Simulation summary

When an O atom (bonded to 2 In and 2 Ga; 3.65 Å from the defect) at interstitial H (charge -1; as a hydroxyl; nearest metals Ga at 2.3 Å, Ga at 2.4 Å, In at 2.6 Å, In at 2.8 Å and Ga at 3.0 Å) in amorphous In-Ga-O with In:Ga = 2:1 is calculated with HSE06 on r2SCAN geometries (remark: such values missed their lab check; a learned potential made the glass; it may ionize in a larger cell; metals trap two of the electrons, and in HSE06 such forms are almost never as stable as charge +1; includes a lasting rearrangement of the glass), the ¹⁷O quadrupolar coupling constant C_Q is -3.02 MHz. When an O atom (neighbours In at 2.13 Å (which has 6 O), In at 2.13 Å (4 O), In at 2.17 Å (5 O), In at 2.39 Å (6 O); 2.36 Å from the defect) at an O vacancy (charge 0; the missing O was bonded to 3 In; nearest metals In at 1.6 Å, In at 2.0 Å, In at 2.1 Å, Zn at 3.6 Å and Zn at 3.6 Å) in amorphous In-Zn-O with In:Zn = 2:1 is calculated with HSE06 on r2SCAN geometries (remark: such values missed their lab check; a learned potential made the glass), the ¹⁷O quadrupolar coupling constant C_Q is 3.35 MHz and the asymmetry parameter of the nuclear quadrupole interaction is 0.81. We ran r2SCAN on an O atom (bonded to 1 Ga and 2 Zn; 3.93 Å from the defect) at an O vacancy holding one H (charge -1; as H on metal; the missing O was bonded to 1 Ga and 3 Zn; nearest metals Ga at 1.8 Å, Zn at 2.1 Å, Zn at 2.2 Å, Zn at 2.8 Å and Zn at 3.2 Å) in amorphous Ga-Zn oxide (Ga:Zn = 1:2) (remark: such values missed their lab check; a learned potential made the glass; metals trap two of the electrons, and in HSE06 such forms are almost never as stable as charge +1) and found that its ¹⁷O quadrupolar coupling constant C_Q is 3.84 MHz and its asymmetry parameter of the nuclear quadrupole interaction is 0.78. When an O atom (neighbours Ga at 1.83 Å (which has 4 O), Ga at 1.90 Å (4 O), Ga at 2.12 Å (4 O); 2.57 Å from the defect) at interstitial H (charge -1; as H on metal; nearest metals Ga at 1.5 Å, Zn at 2.1 Å, Ga at 2.7 Å, Zn at 2.9 Å and Ga at 3.1 Å) in amorphous Ga-Zn oxide (Ga:Zn = 1:1) is calculated with LAK on r2SCAN geometries (remark: such values missed their lab check; a learned potential made the glass; usually not the lowest form at this charge; includes a lasting rearrangement of the glass), the ¹⁷O quadrupolar coupling constant C_Q is 5.12 MHz and the asymmetry parameter of the nuclear quadrupole interaction is 0.40. We ran r2SCAN on an O atom (bonded to 2 In and 2 Zn at 1.96 to 2.30 Å) in a-InGaZnO (In:Ga:Zn = 5:1:6) (defect-free, melt-quenched sample 6) (remark: such values missed their lab check; a learned potential made the glass) and found that its ¹⁷O quadrupolar coupling constant C_Q is -3.39 MHz and its asymmetry parameter of the nuclear quadrupole interaction is 0.64. We ran r2SCAN on an O atom (bonded to 2 In and 1 Ga; 3.37 Å from the defect) at an O vacancy holding one H (charge -1; as H on metal; the missing O was bonded to 2 In and 1 Ga; nearest metals Ga at 1.5 Å, In at 1.8 Å, In at 2.3 Å, Ga at 3.0 Å and Ga at 3.3 Å) in amorphous In-Ga-O with In:Ga = 1:1 (remark: such values missed their lab check; a learned potential made the glass; it may ionize in a larger cell; metals trap two of the electrons, and in HSE06 such forms are almost never as stable as charge +1; the sign means little, as η is near 1) and found that its ¹⁷O quadrupolar coupling constant C_Q is -3.04 MHz and its asymmetry parameter of the nuclear quadrupole interaction is 0.93. We ran LAK on r2SCAN geometries on an O atom (bonded to 1 In and 2 Ga; 3.25 Å from the defect) at an O vacancy with one H 2.3 Å away (charge -1; as H on metal; the missing O was bonded to 2 In and 2 Zn; the metals nearest to the vacant site are Zn at 1.6 Å, In at 1.8 Å, Zn at 1.9 Å, In at 2.3 Å and Ga at 3.4 Å) in amorphous InGaZnO4 (cooled at 270 K/ps) (remark: such values missed their lab check; a learned potential made the glass; it may ionize in a larger cell; metals trap two of the electrons, and in HSE06 such forms are almost never as stable as charge +1) and found that its ¹⁷O quadrupolar coupling constant C_Q is 4.36 MHz. When an O atom (bonded to 2 Ga and 1 Zn; 2.77 Å from the defect) at an O vacancy with one H 3.8 Å away (charge -1; as H on metal; the missing O was bonded to 1 In, 1 Ga and 2 Zn; the metals nearest to the vacant site are Zn at 1.6 Å, In at 1.6 Å, Zn at 2.1 Å, Zn at 2.4 Å and Ga at 2.9 Å) in amorphous In-Ga-Zn oxide (In:Ga:Zn = 1:1:4) is calculated with HSE06 on r2SCAN geometries (remark: such values missed their lab check; a learned potential made the glass; it may ionize in a larger cell; metals trap two of the electrons, and in HSE06 such forms are almost never as stable as charge +1), the ¹⁷O quadrupolar coupling constant C_Q is 5.07 MHz.